Simulation summary

norsethite BaMgC2O6 [#166], (11-20) surface, slab thickness = 5.1 Å by DFT (PBE) → electron affinity χ 2.44 eV
BN [#216], (110) surface, slab thickness = 11.5 Å by r²SCAN+rVV10 → electron affinity χ 3.87 eV; vs lab value: BN (cubic, F-43m): electron affinity = -0.3 eV
Pb3Se2Te [#71] by PET-OMat-S (machine-learned potential) → V/N 31.8 Å^3/atom
ordered Hf0.25Zr0.75O2 [#115], substitutional Nb on the Zr site (Nb_Zr) (site 2 of 2), 1 out of 12 by PET-OMat-S (machine-learned potential) → substitution energy E_sub 2.81 eV